crystal & space group & theory & result \\
\hline
cubic CaAgAuIn intermetallic & F-43m & MACE-MPA-0 (machine-learned potential) & frequency of the highest optical mode at Γ in the computed cell 180.8 cm^-1; ΔH$_{mix}$ relative to CaAg$_2$In (Fm-3m) and CaAu$_2$In (Fm-3m) -7.692 meV/atom \\
Na2BeGeS4 & I-4 & PBEsol & frequency of the highest optical mode at Γ in the computed cell 548.9 cm^-1; hole effective mass m$_h$* harmonically averaged over directions 0.617 m_0 \\